Simulation summary

1. Fe3PtNi8 (space group Pmmm), biaxially strained by +3% in the (001) plane: DFT (PBE) net magnetization 1.17 Bohr magnetons per atom
2. tetrataenite (NiFe), biaxially strained by +1.5% in the (001) plane: DFT (PBEsol) net magnetization 1.63 Bohr magnetons per atom; vs lab value: unstrained Fe0.5Ni0.5 (alloy, Fm-3m): saturation moment per atom 1.56 μB (single crystal, 300 K, disordered, volume magnetization)
3. CsCl-type SiCo: DFT (PBE) net magnetization 0.30 Bohr magnetons per atom
4. L21 NiCo2Ge: SCAN net magnetization 0.84 Bohr magnetons per atom
5. Cr3SnP (space group P-421m): MS2 (remark: doubtful) net magnetization 0.20 Bohr magnetons per atom
6. Rb2Sb2Fe2O7 (space group P-3m1): DFT (r2SCAN) net magnetization 0.00 Bohr magnetons per atom
7. MnTiO4 (space group Cmmm), +2.4% biaxial (100) strain at constant perpendicular cell length: DFT (LDA) net magnetization 0.00 Bohr magnetons per atom
8. MoFeIr2B2 (space group Pmn2_1), biaxially strained by -1% in the (010) plane: DFT (PBEsol) net magnetization 0.33 Bohr magnetons per atom
9. V2O2Se (space group I4_1md), pressurized to 4.5 GPa: DFT (r2SCAN) net magnetization 0.62 Bohr magnetons per atom
10. Fe6TeSe5 (space group R32): DFT (PBEsol) net magnetization 0.00 Bohr magnetons per atom
11. Sc2FeSe4 (space group Fd-3m): DFT (LDA) net magnetization 0.57 Bohr magnetons per atom
12. MnFePt6 (space group P4/mmm): DFT (r2SCAN) net magnetization 1.20 Bohr magnetons per atom
13. Ba2HfMnO6 (space group P4/mmm): DFT (r2SCAN) net magnetization 0.00 Bohr magnetons per atom
14. Rb2Ni3ZrF12 (space group R-3m): DFT (r2SCAN) net magnetization 0.11 Bohr magnetons per atom
15. Fe2Rh3In (space group P-3m1), +1% biaxial strain in the (11-20) plane: PBE+SOC net magnetization 1.40 Bohr magnetons per atom
16. RuCoNi (space group P2_1/m), biaxially strained by +0.5% in the (100) plane: vdW-DF2 net magnetization 0.51 Bohr magnetons per atom